MnFe8 in Fmmm by r2SCAN → largest atomic moment 3.10 μB, magnetisation 0.00 T, size of the spin polarisation at Fermi level 0.00 %, lead of parallel spins over the best other order -6 meV per magnetic atom